Task: estimate the r2SCAN+rVV10 result for Cs2Nb3O5Cl7 [C2/c].
Answer: electrons per atom (filled shells, Cs 5p) 6.0, band centre from the valence band top (filled shells, Cs 5p) -5.59 eV, electrons per atom (filled shells, Nb 4d) 2.6, band centre from the valence band top (filled shells, Nb 4d) -3.26 eV, electrons per atom (filled shells, O 2p) 4.7 and band centre from the valence band top (filled shells, O 2p) -2.51 eV

Task: estimate the DFT-r2SCAN result for rhombohedral Hf4SnS8 [R-3m].
Answer: permittivity at 633 nm (ε1) 6.3 and permittivity at 633 nm (ε2) 1.1

Q: What does DFT-r2SCAN give for cubic Rb2AgPdF6 [Fm-3m]?
A: The field gradient Vzz (Rb) is 0.00 ×10²¹ V/m², the field gradient Vzz (Ag) is 0.00 ×10²¹ V/m², the field gradient Vzz (Pd) is 0.00 ×10²¹ V/m², the field gradient Vzz (F) is 15.5 ×10²¹ V/m² and the field gradient's asymmetry (F) is 0.00.

Q: What does r2SCAN+rVV10 give for Hf2VTe4 [C2/m]?
A: The energy of formation is -0.83 eV/atom.